As$_4$BeMgSi$_2$ (I-4, tetragonal) by HSE → formation energy -0.31 eV/atom